DFT results

Task: estimate the r2SCAN result for Fe1 Hf1 Zn2 in No. 63.
Answer: ⟨V_Bader⟩(Hf) 15.2 Å³, ⟨V_Bader⟩(Fe) 15.4 Å³ and ⟨V_Bader⟩(Zn) 15.4 Å³

Task: estimate the r2SCAN+rVV10 result for Cl12 Co1 Y7 in No. 148.
Answer: EFG tensor eigenvalue Vzz for Co -0.38 ×10²¹ V/m², (Vxx − Vyy)/Vzz at the Co site 0.00, absolute value of the nuclear quadrupole coupling constant of cobalt 3.89 MHz and highest nuclear quadrupole resonance frequency of cobalt 0.833 MHz

Task: estimate the r2SCAN result for Ba2Pd6GeSb in C2/m.
Answer: average QTAIM charge of Ba 1.35 e, average QTAIM charge of Pd -0.48 e, average QTAIM charge of Ge 0.20 e and average QTAIM charge of Sb -0.04 e

Q: What does r2SCAN give for Ag1 Ni3 Si4 Y2 in No. 115?
A: The ρλ along the worst axis is 20.8 ×10⁻¹⁶ Ω m².

Q: What does r2SCAN+rVV10 shifted to the HSE06 gap give for C10H8N4O3S in No. 4?
A: The photon energy hν at the 1 per micron onset of direct absorption is 4.39 eV, the calculated absorption onset energy minus bandgap is 0.14 eV, the photon energy hν at the 10 per micron onset of direct absorption is 4.40 eV, the α at 589 nm (direct transitions only) is 0.00 per μm and the photovoltaic efficiency limit of a 0.5 μm film from direct optical transitions is 0.0 %.

Q: What does r2SCAN shifted to the HSE06 gap give for Li4 O8 Pb3 in No. 166?
A: The zero-frequency electronic refractive index is 2.03, the optical permittivity ε_opt is 4.10, the n(589 nm) is 2.11, the long-wavelength Δn is 0.105, the birefringence at a wavelength of 589 nm is 0.114 and the photon energy hν at the 1 per micron onset of direct absorption is 3.00 eV.

Q: What does r2SCAN+U give for Ba2La3Cu2CmO10 in No. 38?
A: The net magnetic moment is 5 μB per formula unit and the saturation magnetisation μ_0M_s is 0.22 T.

Q: What does r2SCAN give for Ba1 Ca2 O7 Zr2 in No. 44?
A: The effective hole mass along the crystallographic c axis is 1.2 m_0 and the hole effective mass along the a axis is 1.3 m_0.

Task: estimate the r2SCAN result for Ga2 Rh1 Ti5 in No. 139.
Answer: ⟨V_Bader⟩(Ti) 12.0 Å³, ⟨V_Bader⟩(Rh) 24.4 Å³ and ⟨V_Bader⟩(Ga) 20.0 Å³

Q: What does r2SCAN give for P3 Pu1 Th2 in No. 71?
A: The Pu–P nearest-neighbor distance is 2.90 Å and the Th–P nearest-neighbor distance is 2.91 Å.

Task: estimate the r2SCAN result for Ba1 In1 Pd1 Sn1 in No. 160.
Answer: N(EF) including spin-orbit coupling 0.50 per eV per atom

Task: estimate the r2SCAN result for gadolinium-155 Mössbauer spectra of Gd1 In1 in No. 123.
Answer: Gd isomer shift relative to the SmPd3 source 0.39 mm/s, Gd Mössbauer quadrupole coupling constant e²qQ 0.46 mm/s, EFG tensor eigenvalue Vzz for Gd 1.05 ×10²¹ V/m² and (Vxx − Vyy)/Vzz at the Gd site 0.00

Task: estimate the r2SCAN+U result for Ca1 Ge1 O5 V1 in No. 15 (remark: elastically unstable).
Answer: elastic constant C11 191 GPa, elastic constant C12 74.8 GPa, elastic constant C13 62.8 GPa, elastic constant C22 281 GPa, elastic constant C23 83.3 GPa and elastic constant C33 260 GPa

Task: estimate the r2SCAN+rVV10 result for C4H12Cl9NW3 in No. 164.
Answer: magnetization M 0.00 Bohr magnetons per atom

Q: What does r2SCAN give for Li2 S4 Si1 Sn1 in No. 8?
A: The ⟨V_Bader⟩(Li) is 3.9 Å³, the ⟨V_Bader⟩(Sn) is 25.8 Å³, the ⟨V_Bader⟩(Si) is 5.7 Å³ and the ⟨V_Bader⟩(S) is 32.2 Å³.

Q: What does r2SCAN+rVV10 give for Br7 F1 Tl3 in No. 8?
A: The saturation magnetisation μ_0M_s is 0.030 T and the spin polarization at EF is 34 %.

Q: What does r2SCAN+U give for Mn2 O14 Si4 Zn3 in No. 15?
A: The E_form is -2.45 eV/atom.

Q: What does r2SCAN give for Ca1 S7 Y4 in No. 8?
A: The elastic constant C11 is 121 GPa, the elastic constant C12 is 43.0 GPa, the elastic constant C13 is 54.1 GPa, the elastic constant C22 is 157 GPa, the elastic constant C23 is 41.1 GPa and the elastic constant C33 is 119 GPa.

Task: estimate the r2SCAN result for Sc3 Te1 in No. 123.
Answer: ρλ along the worst axis 23.9 ×10⁻¹⁶ Ω m² and transport spin polarization 9 %

Task: estimate the r2SCAN result for Ba3Mg2Zn in P4/mmm.
Answer: shear modulus G 12.4 GPa, modulus of elasticity in tension 30.3 GPa, Poisson coefficient 0.22, ρ 3.73 g cm⁻³, B 18.2 GPa and A^U 1.0

Task: estimate the r2SCAN result for Ge5 Sc2 in No. 59.
Answer: Ge–Ge nearest-neighbor distance 2.49 Å and Sc–Ge nearest-neighbor distance 2.80 Å

Task: estimate the r2SCAN result for Ir2 Mn1 in No. 62.
Answer: density of states at the Fermi energy 0.72 per eV per atom

Q: What does HSE06 give for Cs1 Ir1 O3 in No. 194?
A: The bandgap calculated with spin–orbit coupling (SOC) is 0.00 eV.

Q: What does r2SCAN+rVV10 give for Br1 Ge1 I3 in No. 31?
A: The E_form is -0.37 eV/atom.

Task: estimate the r2SCAN result for Cu2 Ge1 In1 in No. 11 (remark: metallic, and in good metals electrons carry most of the heat).
Answer: Pugh ratio (K/G) 3.12, vl 3.80 km s⁻¹, shear wave velocity 1.80 km s⁻¹, average sound velocity 2.03 km s⁻¹, Debye temperature θD 237 K and minimum lattice thermal conductivity κ_min 0.63 W/m·K

Q: What does r2SCAN shifted to the HSE06 gap give for KIn5S8 in C2/m?
A: The calculated absorption onset energy minus bandgap is 0.36 eV, the photon energy hν at the 10 per micron onset of direct absorption is 3.12 eV, the α at 589 nm (direct transitions only) is 0.00 per μm and the photovoltaic efficiency limit of a 0.5 μm film from direct optical transitions is 7.7 %.

Task: estimate the r2SCAN result for F1 O2 Sc1 Sn1 in No. 99.
Answer: distance to the convex hull 128 meV per atom, atomization energy per atom 5.65 eV/atom, ρ 4.85 g cm⁻³ and E_form (SOC) -2.873 eV/atom

Task: estimate the r2SCAN+rVV10 result for Y6MnTe2 in P-62m.
Answer: Y 4d orbital occupancy per atom 2.2, centroid of the occupied Y 4d PDOS (EF = 0) -1.59 eV, Mn 3d orbital occupancy per atom 5.6, centroid of the occupied Mn 3d PDOS (EF = 0) -2.87 eV, Te 5s orbital occupancy per atom 1.6 and centroid of the occupied Te 5s PDOS (EF = 0) -12.67 eV

Task: estimate the r2SCAN result for Mo2Ni3Pt4 in C2/m (remark: metallic, and in good metals electrons carry most of the heat).
Answer: Pugh ratio (K/G) 2.43, vl 5.21 km s⁻¹, shear wave velocity 2.69 km s⁻¹, average sound velocity 3.01 km s⁻¹, Debye temperature θD 375 K and minimum lattice thermal conductivity κ_min 1.0 W/m·K

Task: estimate the r2SCAN+rVV10 result for LaHI2 in R3m.
Answer: atomic volume 30.0 Å³ per atom

Q: What does HSE06 give for As1 Be1 Li1 in No. 129?
A: The calculated lowest direct bandgap is 1.92 eV and the bandgap calculated with spin–orbit coupling (SOC) is 1.49 eV.

Q: What does r2SCAN+U give for Ga1 O3 V1 in No. 62?
A: The calculated lowest direct bandgap is 1.30 eV.